| compound | space group | functional | remark | result |
|---|---|---|---|---|
| monoclinic C8H24Br3N4O4Pd | No. 5 | r2SCAN+rVV10 | - | absorption cross section per unit volume of a small sphere in water from 400 to 700 nm 2.5 μm²/μm³; absorption cross section per unit volume of a small sphere in water from 700 to 1350 nm 16 μm²/μm³ |
| La2Zn5In3 | Ibam | r²SCAN | - | ħω_p 4.00 eV; rms electron group velocity at EF 6.58 ×10⁵ m/s; figure of merit ρ0λ 21.7 ×10⁻¹⁶ Ω m²; smallest intraband plasma frequency 3.71 eV; largest principal value of ωp 4.28 eV; best-axis ρλ 19.3 ×10⁻¹⁶ Ω m² |
| tetragonal intermetallic VCrRhPt | No. 119 | r²SCAN | - | B0 199 GPa |
| BaSrMgSn | F-43m | r²SCAN | - | Ba 5d projected DOS at the Fermi level (states/eV per Ba atom) 0.30; Sr 4d projected DOS at the Fermi level (states/eV per Sr atom) 0.23; Sn 5s projected DOS at the Fermi level (states/eV per Sn atom) 0.038; Sn 5p projected DOS at the Fermi level (states/eV per Sn atom) 0.11 |
| cubic intermetallic TiVMnFe | No. 216 | r²SCAN | - | colour parameter L* 76; a* 3; CIE b* 3; metric chroma C*ab 4 |
| hexagonal intermetallic LaCuAgZn3 | No. 187 | r²SCAN | - | elastic shear modulus 38.1 GPa; E-modulus 99.8 GPa; Poisson's ratio 0.31; density ρ 7.76 g/cm³; K 87.7 GPa; universal elastic anisotropy index 0.04 |
| tetragonal scandium palladium arsenide Sc2Pd8As | No. 123 | r²SCAN | metallic, and in good metals electrons carry most of the heat | ratio of bulk modulus to shear modulus 2.50; longitudinal sound velocity 5.05 km s⁻¹; transverse sound velocity 2.58 km s⁻¹; mean sound velocity vm 2.89 km s⁻¹; Debye temp. 342 K; lower limit of lattice thermal conductivity 0.90 W/m·K |
| orthorhombic Ag3Te2Se | No. 71 | r²SCAN | - | ρλ product along the least favorable axis 12.1 ×10⁻¹⁶ Ω m² |
| monoclinic cadmium cobalt bromide CdCo2Br6 | No. 12 | r2SCAN+U+rVV10 | - | hole effective mass along the b axis 0.98 m_0; effective mass of holes at 2° to the a-axis 15 m_0; effective mass of holes at 2° to the ab-plane normal 39 m_0 |
| MgSb4Se7 | P-3m1 | r2SCAN+rVV10 | - | elastic stiffness C11 92.8 GPa; elastic stiffness C12 30.2 GPa; elastic stiffness C13 20.6 GPa; elastic stiffness C33 41.5 GPa; elastic stiffness C44 19.1 GPa; elastic stiffness C14 7.3 GPa |
| orthorhombic Ca2GeP2 | No. 36 | r²SCAN | - | pressure derivative of the band gap -5.8 meV/GPa; computed volume deformation potential of the band gap aV 0.32 eV; computed rate of change of the minimum vertical gap with the natural logarithm of volume 0.73 eV; K 54.9 GPa |
| monoclinic intermetallic Ba2Ca3Ag4 | No. 14 | r²SCAN | - | DOS at EF 0.57 per eV per atom |
| monoclinic tantalum tungsten silicide TaWSi4 | No. 12 | r²SCAN | - | ħω_p 4.36 eV; rms electron group velocity at EF 6.68 ×10⁵ m/s; figure of merit ρ0λ 18.0 ×10⁻¹⁶ Ω m²; smallest intraband plasma frequency 3.24 eV; largest principal value of ωp 4.93 eV; best-axis ρλ 14.7 ×10⁻¹⁶ Ω m² |
| monoclinic cadmium zinc telluride CdZnTe2 | No. 8 | r2SCAN+rVV10 shifted to the HSE06 gap | - | static index of refraction (electronic only) 2.71; electronic contribution to the dielectric constant 7.36; 589 nm refractive index 3.07; double refraction at long wavelengths 0.018; birefringence at a wavelength of 589 nm 0.037; direct optical absorption onset E_onset at 1 μm⁻¹ 1.91 eV |
| spinel Al2MgS4 | - | r²SCAN | - | shortest Mg–S distance 2.41 Å; shortest Al–S distance 2.43 Å |
| YScSi | I4/mmm | r²SCAN | - | elastic stiffness C11 132 GPa; elastic stiffness C12 48.8 GPa; elastic stiffness C13 38.6 GPa; elastic stiffness C33 183 GPa; elastic stiffness C44 52.6 GPa; elastic stiffness C66 71.8 GPa |